First-principles data

1. BaSr3Mg4Si4 [P4mm], temperature: 300: Boltzmann equation in PET-MAD, on a structure that the potential relaxed and DFT didn't average lattice thermal conductivity at 300 K from the Boltzmann transport equation with a machine-learned potential 3.90 W m-1 K-1, largest principal value of the lattice thermal conductivity tensor at 300 K (machine learning interatomic potential, phonon BTE) 4.39 W m-1 K-1, lattice thermal conductivity along the least conductive direction at 300 K (BTE, machine-learned potential) 2.94 W m-1 K-1, κph anisotropy ratio (max/min, 300 K, MLFF + BTE) 1.49, isotopically pure mean κL at 300 K (MLIP, BTE) 3.95 W m-1 K-1, average phonon broadening relative to mode frequency at 300 K from the BTE with a machine-learning force field 1.52 %
2. rhombohedral CaMgTe₂ [R3̄m], temperature: 300: Boltzmann equation in PET-MAD, on a structure that the potential relaxed and DFT didn't average lattice thermal conductivity at 300 K from the Boltzmann transport equation with a machine-learned potential 3.44 W m-1 K-1, largest principal value of the lattice thermal conductivity tensor at 300 K (machine learning interatomic potential, phonon BTE) 3.98 W m-1 K-1, lattice thermal conductivity along the least conductive direction at 300 K (BTE, machine-learned potential) 3.17 W m-1 K-1, κph anisotropy ratio (max/min, 300 K, MLFF + BTE) 1.25, isotopically pure mean κL at 300 K (MLIP, BTE) 3.49 W m-1 K-1, average phonon broadening relative to mode frequency at 300 K from the BTE with a machine-learning force field 4.36 %
3. rhombohedral BaAl₆TiO₁₂ [R3̄], temperature: 300: Boltzmann equation in PET-MAD, on a structure that the potential relaxed and DFT didn't average lattice thermal conductivity at 300 K from the Boltzmann transport equation with a machine-learned potential 6.10 W m-1 K-1, largest principal value of the lattice thermal conductivity tensor at 300 K (machine learning interatomic potential, phonon BTE) 6.12 W m-1 K-1, lattice thermal conductivity along the least conductive direction at 300 K (BTE, machine-learned potential) 6.07 W m-1 K-1, κph anisotropy ratio (max/min, 300 K, MLFF + BTE) 1.01, isotopically pure mean κL at 300 K (MLIP, BTE) 6.14 W m-1 K-1, average phonon broadening relative to mode frequency at 300 K from the BTE with a machine-learning force field 1.63 %
4. cubic Sr₂TiGeO₆ [Fm3̄m], temperature: 300, grain: 20: Boltzmann equation in PET-MAD, on a structure that the potential relaxed and DFT didn't average lattice thermal conductivity at 300 K from the Boltzmann transport equation with a machine-learned potential 10.18 W m-1 K-1, largest principal value of the lattice thermal conductivity tensor at 300 K (machine learning interatomic potential, phonon BTE) 10.18 W m-1 K-1, lattice thermal conductivity along the least conductive direction at 300 K (BTE, machine-learned potential) 10.18 W m-1 K-1, κph anisotropy ratio (max/min, 300 K, MLFF + BTE) 1.00, isotopically pure mean κL at 300 K (MLIP, BTE) 10.26 W m-1 K-1, average phonon broadening relative to mode frequency at 300 K from the BTE with a machine-learning force field 2.25 %
5. CaBeBCN [P4/mbm], temperature: 300: Boltzmann equation in PET-MAD, on a structure that the potential relaxed and DFT didn't average lattice thermal conductivity at 300 K from the Boltzmann transport equation with a machine-learned potential 17.13 W m-1 K-1, largest principal value of the lattice thermal conductivity tensor at 300 K (machine learning interatomic potential, phonon BTE) 22.90 W m-1 K-1, lattice thermal conductivity along the least conductive direction at 300 K (BTE, machine-learned potential) 5.59 W m-1 K-1, κph anisotropy ratio (max/min, 300 K, MLFF + BTE) 4.10, isotopically pure mean κL at 300 K (MLIP, BTE) 18.37 W m-1 K-1, MLIP-BTE fraction of phonon thermal conductivity arising from intermode tunneling at 300 K 2.69 %
6. orthorhombic Rb₂Mn₃Te₄ [Ibam], temperature: 300: Boltzmann equation in PET-OMat, on a structure that the potential relaxed and DFT didn't (remark: without scattering by spins) average lattice thermal conductivity at 300 K from the Boltzmann transport equation with a machine-learned potential 0.50 W m-1 K-1, largest principal value of the lattice thermal conductivity tensor at 300 K (machine learning interatomic potential, phonon BTE) 0.64 W m-1 K-1, lattice thermal conductivity along the least conductive direction at 300 K (BTE, machine-learned potential) 0.27 W m-1 K-1, κph anisotropy ratio (max/min, 300 K, MLFF + BTE) 2.37, isotopically pure mean κL at 300 K (MLIP, BTE) 0.50 W m-1 K-1, MLIP lattice thermal conductivity in the a direction at 300 K from the phonon BTE 0.64 W m-1 K-1
7. rhombohedral Be₂GeO₄ [R3̄], temperature: 300: Boltzmann equation in PET-MAD, on a structure that the potential relaxed and DFT didn't average lattice thermal conductivity at 300 K from the Boltzmann transport equation with a machine-learned potential 30.50 W m-1 K-1, largest principal value of the lattice thermal conductivity tensor at 300 K (machine learning interatomic potential, phonon BTE) 39.77 W m-1 K-1, lattice thermal conductivity along the least conductive direction at 300 K (BTE, machine-learned potential) 25.86 W m-1 K-1, κph anisotropy ratio (max/min, 300 K, MLFF + BTE) 1.54, isotopically pure mean κL at 300 K (MLIP, BTE) 32.05 W m-1 K-1, average phonon broadening relative to mode frequency at 300 K from the BTE with a machine-learning force field 0.40 %
8. orthorhombic BaCaMgWN₄ [Pca2₁], temperature: 300: Boltzmann equation in PET-MAD, on a structure that the potential relaxed and DFT didn't average lattice thermal conductivity at 300 K from the Boltzmann transport equation with a machine-learned potential 1.78 W m-1 K-1, isotopically pure mean κL at 300 K (MLIP, BTE) 1.78 W m-1 K-1, average phonon broadening relative to mode frequency at 300 K from the BTE with a machine-learning force field 2.56 %, MLIP-BTE fraction of phonon thermal conductivity arising from intermode tunneling at 300 K 23.41 %, Γ_4ph/Γ_total of heat-carrying modes (300 K, BTE, ML potential) 7.7 %, MLIP-BTE mean free path Λ50 at 50% thermal conductivity accumulation at 300 K 37.8 nm
9. tetragonal MgCdZnAs₂ [I4₁/acd], temperature: 300: Boltzmann equation in PET-MAD, on a structure that the potential relaxed and DFT didn't average lattice thermal conductivity at 300 K from the Boltzmann transport equation with a machine-learned potential 0.62 W m-1 K-1, largest principal value of the lattice thermal conductivity tensor at 300 K (machine learning interatomic potential, phonon BTE) 0.64 W m-1 K-1, lattice thermal conductivity along the least conductive direction at 300 K (BTE, machine-learned potential) 0.57 W m-1 K-1, κph anisotropy ratio (max/min, 300 K, MLFF + BTE) 1.11, isotopically pure mean κL at 300 K (MLIP, BTE) 0.62 W m-1 K-1, average phonon broadening relative to mode frequency at 300 K from the BTE with a machine-learning force field 6.13 %
10. tetragonal LiCu₂VSe₄ [P4̄2m], temperature: 300: Boltzmann equation in PET-MAD, on a structure that the potential relaxed and DFT didn't average lattice thermal conductivity at 300 K from the Boltzmann transport equation with a machine-learned potential 5.42 W m-1 K-1, largest principal value of the lattice thermal conductivity tensor at 300 K (machine learning interatomic potential, phonon BTE) 7.02 W m-1 K-1, lattice thermal conductivity along the least conductive direction at 300 K (BTE, machine-learned potential) 2.22 W m-1 K-1, κph anisotropy ratio (max/min, 300 K, MLFF + BTE) 3.16, isotopically pure mean κL at 300 K (MLIP, BTE) 5.52 W m-1 K-1, average phonon broadening relative to mode frequency at 300 K from the BTE with a machine-learning force field 1.78 %
11. rhombohedral CuVO₂ [R3̄m], temperature: 300, grain: 50: Boltzmann equation in PET-OMat, on a structure that the potential relaxed and DFT didn't average lattice thermal conductivity at 300 K from the Boltzmann transport equation with a machine-learned potential 17.09 W m-1 K-1, largest principal value of the lattice thermal conductivity tensor at 300 K (machine learning interatomic potential, phonon BTE) 23.52 W m-1 K-1, lattice thermal conductivity along the least conductive direction at 300 K (BTE, machine-learned potential) 13.88 W m-1 K-1, κph anisotropy ratio (max/min, 300 K, MLFF + BTE) 1.69, isotopically pure mean κL at 300 K (MLIP, BTE) 17.20 W m-1 K-1, average phonon broadening relative to mode frequency at 300 K from the BTE with a machine-learning force field 5.34 %
12. hexagonal LiTaSe₂ [P6₃/mmc], temperature: 300: Boltzmann equation in PET-MAD, on a structure that the potential relaxed and DFT didn't average lattice thermal conductivity at 300 K from the Boltzmann transport equation with a machine-learned potential 8.38 W m-1 K-1, largest principal value of the lattice thermal conductivity tensor at 300 K (machine learning interatomic potential, phonon BTE) 10.93 W m-1 K-1, lattice thermal conductivity along the least conductive direction at 300 K (BTE, machine-learned potential) 3.29 W m-1 K-1, κph anisotropy ratio (max/min, 300 K, MLFF + BTE) 3.32, isotopically pure mean κL at 300 K (MLIP, BTE) 8.66 W m-1 K-1, average phonon broadening relative to mode frequency at 300 K from the BTE with a machine-learning force field 2.47 %
13. corundum-type Mg4Ta2O9 [P-3c1], temperature: 300: Boltzmann equation in PET-MAD, on a structure that the potential relaxed and DFT didn't average lattice thermal conductivity at 300 K from the Boltzmann transport equation with a machine-learned potential 7.08 W m-1 K-1, largest principal value of the lattice thermal conductivity tensor at 300 K (machine learning interatomic potential, phonon BTE) 7.86 W m-1 K-1, lattice thermal conductivity along the least conductive direction at 300 K (BTE, machine-learned potential) 6.68 W m-1 K-1, κph anisotropy ratio (max/min, 300 K, MLFF + BTE) 1.18, isotopically pure mean κL at 300 K (MLIP, BTE) 7.16 W m-1 K-1, average phonon broadening relative to mode frequency at 300 K from the BTE with a machine-learning force field 1.62 %
14. tetragonal LaZnSbO [P4/nmm], temperature: 300: Boltzmann equation in PET-MAD, on a structure that the potential relaxed and DFT didn't average lattice thermal conductivity at 300 K from the Boltzmann transport equation with a machine-learned potential 2.87 W m-1 K-1, largest principal value of the lattice thermal conductivity tensor at 300 K (machine learning interatomic potential, phonon BTE) 3.72 W m-1 K-1, lattice thermal conductivity along the least conductive direction at 300 K (BTE, machine-learned potential) 1.15 W m-1 K-1, κph anisotropy ratio (max/min, 300 K, MLFF + BTE) 3.23, isotopically pure mean κL at 300 K (MLIP, BTE) 2.88 W m-1 K-1, average phonon broadening relative to mode frequency at 300 K from the BTE with a machine-learning force field 2.87 %
15. tetragonal SrMgAsH [P4/nmm], temperature: 300: Boltzmann equation in PET-MAD, on a structure that the potential relaxed and DFT didn't average lattice thermal conductivity at 300 K from the Boltzmann transport equation with a machine-learned potential 6.77 W m-1 K-1, largest principal value of the lattice thermal conductivity tensor at 300 K (machine learning interatomic potential, phonon BTE) 8.94 W m-1 K-1, lattice thermal conductivity along the least conductive direction at 300 K (BTE, machine-learned potential) 2.42 W m-1 K-1, κph anisotropy ratio (max/min, 300 K, MLFF + BTE) 3.70, isotopically pure mean κL at 300 K (MLIP, BTE) 7.05 W m-1 K-1, average phonon broadening relative to mode frequency at 300 K from the BTE with a machine-learning force field 1.50 %
16. orthorhombic BaBe₂PdTe₄ [Pmmm], temperature: 300: Boltzmann equation in PET-MAD, on a structure that the potential relaxed and DFT didn't average lattice thermal conductivity at 300 K from the Boltzmann transport equation with a machine-learned potential 5.93 W m-1 K-1, largest principal value of the lattice thermal conductivity tensor at 300 K (machine learning interatomic potential, phonon BTE) 8.97 W m-1 K-1, lattice thermal conductivity along the least conductive direction at 300 K (BTE, machine-learned potential) 2.78 W m-1 K-1, κph anisotropy ratio (max/min, 300 K, MLFF + BTE) 3.22, isotopically pure mean κL at 300 K (MLIP, BTE) 6.17 W m-1 K-1, average phonon broadening relative to mode frequency at 300 K from the BTE with a machine-learning force field 0.98 %